DFT results

Compound & Space group & Case & Method & Result & measured \\
\hline
4H-SiC & - & +2.4% axial strain along [11-20] at fixed cross-section & r²SCAN & theoretical smallest direct gap 3.753 eV & unstrained SiC (cubic, F-43m): smallest direct gap = 6.0 eV (300 K) \\
Pd7Te (palladium telluride) & #225 & - & HSE & average DOS within approximately ±0.2 eV of the Fermi level 0.846 states/eV per atom & - \\